According to HSE06, Ba on Al's site in YAl3N4 [Cm] (an ordered alloy, on the 2a site with 4 N neighbours at a mean 1.96 Å) (remark: not checked against measurements) has an emission width at 300 K (electron capture at charge 0) of 0.57 eV.
According to DD-RSH-CAM, Sc on Ba's site in rhombohedral BaTiO3 [R3m] (remark: this method missed its lab check on levels) has an emission width at 300 K (hole capture at charge 0) of 0.73 eV.
According to DD-RSH-CAM, Sb on Al's site in Ga7AlAs8 [F-43m] (an ordered alloy) has an emission width at 300 K (hole capture at charge +1) of 0.25 eV.
According to HSE06, Sn incorporated on the C sublattice (Sn_C) in orthorhombic silicon carbodiimide nitride (Si2CN4) [Aea2, No. 41] has an emission width at 300 K (electron capture at charge 0) of 0.79 eV.
According to HSE06, Ba incorporated on the Al sublattice (Ba_Al) in luzonite Ga0.75Al0.25As (alloy with ordered site occupancies) (remark: not checked against measurements) has an emission width at 300 K (electron capture at charge 0) of 0.32 eV.
According to DD-RSH-CAM, N incorporated on the O sublattice (N_O) in zircon-type hafnium(IV) silicate (remark: this method missed its lab check on levels) has an emission width at 300 K (electron capture at charge 0) of 0.79 eV.
According to HSE06, Mo at an interstitial site (Mo_i) in cubic ordered In0.25Al0.75As [P-43m, No. 215] (alloy with ordered site occupancies) (remark: a lower state may be missing; this method missed its lab check on levels) has an emission width at 300 K (hole capture at charge 0) of 0.24 eV.
At the HSE06 level, Bi incorporated on the Zn sublattice (Bi_Zn) in tetragonal ordered Mg0.5Zn0.5Se [P-4m2, No. 115] (alloy with ordered site occupancies) shows an emission width at 300 K (hole capture at charge 0) of 0.47 eV.
At the DD-RSH-CAM level, P on Al's site in Al4Sb3As [P-43m] (an ordered alloy) shows an emission width at 300 K (electron capture at charge +1) of 0.22 eV.
At the DD-RSH-CAM level, Mn on B's site in zinc-blende BP [F-43m] (remark: this method missed its lab check on levels) shows an emission width at 300 K (hole capture at charge -1) of 0.23 eV.
At the HSE06 level, vanadium incorporated on the Al sublattice in tetragonal ordered In0.5Al0.5P [P-4m2, No. 115] (remark: this method missed its lab check on levels) shows an emission width at 300 K (hole capture at charge -1) of 0.28 eV.
At the HSE06 level, Cr incorporated on the As sublattice (Cr_As) in monoclinic arsenic(III) selenide (4e Wyckoff site, 3 Se neighbours, mean distance 2.42 Å) (remark: this method missed its lab check on levels) shows an emission width at 300 K (hole capture at charge -1) of 0.32 eV.
At the HSE06 level, Mo at an interstitial site (Mo_i) in tetragonal ordered AlSb0.5As0.5 [P-4m2, No. 115] (alloy with ordered site occupancies) (remark: a lower state may be missing; this method missed its lab check on levels) shows an emission width at 300 K (hole capture at charge 0) of 0.20 eV.
At the DD-RSH-CAM level, Ce on Sc's site in cubic Sc2O3 [Ia-3] (on the 8a site with 6 O neighbours at a mean 2.12 Å) (remark: not checked against measurements) shows an emission width at 300 K (hole capture at charge 0) of 0.78 eV.
At the DD-RSH-CAM level, P incorporated on the O sublattice (P_O) in orthorhombic ordered Mg0.5Zn0.5O [Pmc21, No. 26] (ordered alloy, 2a site coordinated by 2 Mg and 2 Zn at an average distance of 1.98 Å) (remark: this method missed its lab check on levels) shows an emission width at 300 K (hole capture at charge -1) of 0.58 eV.
At the HSE06 level, interstitial Pt in zinc-blende CdTe [F-43m] (remark: a lower state may be missing; this method missed its lab check on levels) shows an emission width at 300 K (electron capture at charge +1) of 0.25 eV.
At the DD-RSH-CAM level, Mn on Al's site in ScAl7N8 [Cm] (an ordered alloy, on the 2a site with 4 N neighbours at a mean 1.91 Å) (remark: this method missed its lab check on levels) shows an emission width at 300 K (electron capture at charge 0) of 0.68 eV.
At the DD-RSH-CAM level, Pd incorporated on the Al sublattice (Pd_Al) in aluminium antimonide (AlSb) shows an emission width at 300 K (hole capture at charge -2) of 0.21 eV.
According to DD-RSH-CAM, Nb incorporated on the Cd sublattice (Nb_Cd) in wurtzite cadmium(II) selenide [P63mc, No. 186] has an emission width at 300 K (electron capture at charge +2) of 0.32 eV.
At the DD-RSH-CAM level, Bi incorporated on the Al sublattice in monoclinic Al₇BN₈ [#8] (atomically ordered alloy, substitution at the 4b Wyckoff site, 4 neighbouring N atoms, average site–N distance 1.88 Å) shows an emission width at 300 K (electron capture at charge +1) of 0.66 eV.
At the HSE06 level, Ru at an interstitial site (Ru_i) in antiferroelectric lead zirconium oxide (remark: a lower state may be missing; this method missed its lab check on levels) shows an emission width at 300 K (hole capture at charge +1) of 0.50 eV.
At the HSE06 level, Pb incorporated on the Hf sublattice (Pb_Hf) in 1T-hafnium(IV) sulfide [P-3m1, No. 164] (remark: a charge may not be stable) shows an emission width at 300 K (hole capture at charge -2) of 0.36 eV.
According to DD-RSH-CAM, Hf incorporated on the Mg sublattice (Hf_Mg) in cubic ordered Mg0.25Zn0.75Se [P-43m, No. 215] (alloy with ordered site occupancies) has an emission width at 300 K (hole capture at charge +1) of 0.32 eV.
At the DD-RSH-CAM level, Au incorporated on the Ga sublattice (Au_Ga) in monoclinic ordered Ga0.125Al0.875N [Cm, No. 8] (alloy with ordered site occupancies) shows an emission width at 300 K (hole capture at charge -2) of 0.51 eV.